Calculated properties

1. rutile MoO2 (P42/mnm): GGA-PBEsol density of states at the Fermi level 0.551 states/eV per atom, spin polarisation near the Fermi level 28.84 %
2. NbTi2VSi4 (Pmmm): GGA-PBEsol formation energy -0.5 eV per atom
3. ZnCdMgO3 (P21): GGA-PBEsol (remark: doubtful: it relaxed to a cell whose proportions differ from the given one's by over 8%) transverse speed of sound in a polycrystal 2.385 km/s, elastic Debye temperature 340.2 K
4. Sr3GaPO7 (P63mc): PBE0@PBE calculated smallest direct gap 5.367 eV
5. Ga6CrLa4Ge6 (Im-3m): GGA-PBE lattice constant a 8.925 Å
6. Zr2Zn (I4/mmm): GGA-PBEsol volume 20 Å³ per atom
7. Ni3AgCu2Bi2 (Pmm2): GGA-PBE formation energy 0.2 eV per atom
8. Ga3Y (Pm-3m): optB88-vdW (remark: doubtful) mean Fermi velocity 6.905 10⁵ m/s